Computed values

formula, symmetry, case, theory, remark, result
monoclinic HfO2, P21/c, "In on Hf's site next to Nb on Hf's site, charge +1, spin 1/2, about C1 symmetry, nucleus: O with 3 Hf at 2.04 to 2.15 Å, 2.73 Å from the atom with the most spin", DD-PBE0 on HSE06 geometries, -, ¹⁷O hyperfine coupling (Axx + Ayy + Azz)/3 -9.48 MHz; ¹⁷O dipolar hyperfine coupling T (A∥ = a_iso + 2T) -10.9 MHz; ¹⁷O NQCC -1.42 MHz; atomic spin population (Voronoi partitioning) 0.063 electrons
AlTa2C, "P63/mmc, #194", point defect Ag_C, optB86b-vdW on r²SCAN geometries, not checked against measurements, "heat of solution of silver (references: bulk Ag, diamond-phase carbon) 8.45 eV"
ZrN, Fm-3m, "free-standing 2.98 nm thick (100) film, 13 atomic layers", r2SCAN, not checked against measurements, "E − E_bulk per atom at 0 K 0.078 eV per atom; energy relative to bulk, normalised to the nominal surface area (T = 0 K) 1.54 J/m^2"
2H-molybdenum ditelluride, -, point defect Al_i, DD-RSH-CAM, a lower state may be missing; may be too deep; this method missed its lab check, charge-state transition level (0/−) referenced to the VBM 0.42 eV; charge-state transition level (0/−) under the CBM 0.72 eV
a Si dangling bond (backed by three N) with added O near the interface of Si3N4 on the polar faces of Al0.25Ga0.75N, -, "1.0 Å into the amorphous Si3N4 from interface 2, the N face, (000-1), of Al0.25Ga0.75N against Si3N4", HSE06, "one site in one model; the site was built around H, so may be tight; a lower structure may be missing; the passivant also bonds to other atoms; its rebonding leaves an atom further out short of a bond; not checked against measurements", "energy change upon passivation, with atoms supplied by or released as O2 molecules and the Fermi energy at the center of the Al0.25Ga0.75N bandgap (negative when exothermic) -2.59 eV; passivation reaction energy (negative if exothermic) from H2O, releasing H2 (Fermi level at mid-gap of Al0.25Ga0.75N) 0.03 eV"
interstitial N near the interface of SiO2 on Si3N4, -, "1.7 Å into the amorphous SiO2 from interface 1, bonded to 3 Si at charge +1, bonded to 2 Si at charge -3, Fermi level at the VBM of amorphous Si3N4, against N2 molecules", HISS, one site in one model; includes a wider rearrangement of the stack; its depth differs with its charge; not checked against measurements, E^f (q = -1) 5.63 eV
wurtzite GaN with 8.33% Zn and 8.33% Zr on the cation sublattice, -, "(0001) film at +2% biaxial strain, one quasi-random Ga40Zn4Zr4N48 cell", r2SCAN, not checked against measurements, kt^2 5.3 %
the gas-phase abstraction RhH(PF3)4 + Cl → Rh(PF3)4 + HCl, -, -, transition-state theory with Eckart tunneling on PBE0-D3(BJ)//ωB97X-D3(BJ), "not checked against measurements; in ωB97M-V at 300 °C it's limited by collisions, so only an upper bound; overstated, as the saddle lies below the reactants", "log10 rate constant (cm3 molecule-1 s-1, 100 °C, high-P limit) -9.4; log10 rate constant (cm3 molecule-1 s-1, 200 °C, high-P limit) -9.4; log10 rate constant (cm3 molecule-1 s-1, 300 °C, high-P limit) -9.3; log10 rate constant (cm3 molecule-1 s-1, 400 °C, high-P limit) -9.3"
the gas-phase dissociative electron attachment e⁻ + CuCp(OH2) → Cu(OH2)⁻ (as loosely held pieces) + Cp, -, -, CCSD(T)//ωB97X-D3(BJ), not checked against measurements, thermodynamic threshold energy at 0 K 1.94 eV
"wurtzite CdSe (P63mc) with an I-for-Se substitution level of 2.78%, 4.9×10²⁰ per cm³", -, "periodic array of neutral dopants, at the undoped r2SCAN+rVV10 lattice, no spin-orbit coupling", r2SCAN, not checked against measurements, EF relative to the CB edge 1.087 eV
cubic SrTiO3, Pm-3m, Er on Sr's site, r²SCAN with HSE06 band edges + a hydrogenic model with r²SCAN's band mass, the host's gap is unsure; this method missed its lab check; 4f levels left out, charge-state transition level (+/0) referenced to the VBM 3.33 eV; charge-state transition level (+/0) under the CBM 0.00 eV
gas-phase dissociation Nb(iPr)Cl4⁺ → Nb(iPr)Cl3⁺ + Cl, -, -, ωB97M-V//ωB97X-D3(BJ), not checked against measurements, D(0 K) 1.81 eV
bare (110) face of InP, -, "In atom (in C2H6In; bonded to 2 C, and to 2 P of the surface) of the adsorbed product of the step InMe3 → InMe2* + Me*, coverage 0.68 per nm²", r²SCAN ΔSCF on r²SCAN+rVV10 geometries, "its lab check passed, but had no case like this; the product may have lower forms", "In 3d5/2 binding energy shift relative to the substrate peak 0.14 eV; In 3d5/2 XPS shift due to initial-state effects, measured from the substrate's own peak -0.31 eV; In 3d5/2 core-level shift from the substrate line (final-state part only) 0.45 eV"
amorphous form of Ga2O3, -, "O atom (neighbours Ga at 1.81 Å (which has 4 O), Ga at 1.84 Å (4 O), Ga at 2.03 Å (5 O)), defect-free, quenched sample 7, 1 eV broadening, energy scale calibrated to ZnO's measured peak", r²SCAN with a full core hole, not checked against measurements; a learned potential made the glass, peak absorption cross section at the oxygen K edge (1st peak out of 3) 1.01 Mb; O K-edge absorption cross section at the 2nd of 3 peaks 0.79 Mb; absolute height of the 3rd of 3 oxygen K-edge absorption peaks 0.70 Mb
gaseous MnI3, -, name: manganese triiodide, G0W0@ωB97X-D3(BJ)//ωB97X-D3(BJ), not checked against measurements; spin-contaminated, "vertical ionization energy from occupied level 13 (counted from the HOMO, degenerate levels as one) 11.7 eV; vertical ionization energy from occupied level 14 (counted from the HOMO, degenerate levels as one) 12.1 eV; vertical ionization energy from occupied level 15 (counted from the HOMO, degenerate levels as one) 12.9 eV; vertical ionization energy from occupied level 16 (counted from the HOMO, degenerate levels as one) 13.6 eV; vertical ionization energy from occupied level 17 (counted from the HOMO, degenerate levels as one) 13.6 eV; vertical ionization energy from occupied level 18 (counted from the HOMO, degenerate levels as one) 20.4 eV"
BMe3 adsorbed on bare monoclinic ZrO2(-111), -, "coverage 0.75 per nm², intact", r²SCAN+rVV10, -, minimum C-Zr distance between adsorbate C and surface Zr 2.66 Å; minimum B-O distance between adsorbate B and surface O 1.58 Å; largest change in B-C bond length on adsorption 0.074 Å; largest change in C-H bond length on adsorption 0.017 Å